reaction Rh(hfac)(CO)2(g) + 2 CH3OH(g) → Rh(s) + 3/2 C2H2(g) + 6 CO(g) + 6 HF(g), hfac: hexafluoroacetylacetonate by rev-vdW-DF2 (remark: this method missed its lab check, putting depositions too far uphill) → reaction energy (electronic) 6.83 eV, Gibbs free energy of reaction at 200 °C and 1 bar partial pressure of each gas -1.57 eV, Gibbs free energy of reaction at 300 °C and 1 bar partial pressure of each gas -3.14 eV, Gibbs free energy of reaction at 400 °C and 1 bar partial pressure of each gas -4.72 eV
β-Ga₂O₃ in C2/m, phosphorus replacing oxygen (PO), charge 0, spin 1/2, on the O site with 3 Ga at a mean 1.91 Å, about Cs symmetry, nucleus: O with 3 Ga at 1.85 to 1.95 Å, 2.83 Å from the atom with the most spin, mean of 2 alike by PBEsol on HSE06 geometries (remark: this charge is never the stable one) → isotropic ¹⁷O hyperfine constant A_iso -31.6 MHz, anisotropic ¹⁷O hyperfine coupling constant b (A∥ = a + 2b) -9.82 MHz, ¹⁷O quadrupole coupling constant 5.03 MHz, integrated spin magnetization in the atom's Voronoi volume 0.067 electrons